hydroxylated hexagonal La2O3(0001), with 10.0 OH per nm², reaction O-H* + MoF6 → O-MoF5* + HF (with that O pulled off the surface in the product's settled form), 1.20 nm² cell
functional: HSE06-D3(BJ)//r2SCAN+rVV10
remark: r2SCAN+rVV10 missed its lab check on barriers; a higher saddle may lie on the way; an unconfirmed saddle; the slab has a lower form; the surface has many forms, and lower ones may exist
ETS − E(separated reactants): -1.73 eV

amorphous Al2O3 with 7.2 OH/nm², reaction O-H* + WF6 → O-WF5* + HF at a full inhibitor layer of (dimethylamino)trimethylsilane (bound by SiMe3(NMe2) + H* → SiC3H9* + C2H7N; 2.7 per nm²), 1.11 nm² supercell
functional: r2SCAN+rVV10
remark: not checked against measurements; one patch of a glass that a learned potential made; the slab has a lower form
ETS − E(separated reactants): 0.90 eV
surface reaction barrier starting from the adsorbed state: 1.36 eV
shift of the transition-state energy by the inhibitor, inhibited less uninhibited surface, each at its best site: 1.62 eV
reaction energy from the separated reactants to the adsorbed products: 0.32 eV
reaction energy from the separated reactants to the separated products: 0.12 eV

bare W(110) surface, reaction Hf(NMe2)4 → C8H23HfN4* + H* (by C-H scission; Hf(NMe2)4 = tetrakis(dimethylamido)hafnium) at a full inhibitor layer of dichlorodimethylsilane (bound by SiMe2Cl2 → SiC2H6* + 2 Cl*; 2.0 per nm²), 1.48 nm² supercell
functional: r2SCAN+rVV10
remark: not checked against measurements; the inhibitors move aside, over an unknown barrier
ETS − E(separated reactants): -0.33 eV
surface reaction barrier starting from the adsorbed state: 0.53 eV
shift of the transition-state energy by the inhibitor, inhibited less uninhibited surface, each at its best site: 3.29 eV
reaction energy from the separated reactants to the adsorbed products: -0.99 eV

bare Ru(0001), reaction [C8H17O3P]H* + Hf(NMe2)4 → [C8H17O3P]Hf(NMe2)3* + HNMe2 (Hf(NMe2)4 = tetrakis(dimethylamido)hafnium) at a full inhibitor layer of octylphosphonic acid (bound by OctPO3H2 → PC8H18O3* + ½ H2; 5.7 per nm²), less one molecule per cell,, 1.57 nm² cell
functional: rev-vdW-DF2//r2SCAN+rVV10
remark: not checked against measurements; a lower path may exist; from a constrained structure, not a true saddle; the reference layer relaxed to a lower form
ETS − E(separated reactants): 5.62 eV
surface reaction barrier starting from the adsorbed state: 6.24 eV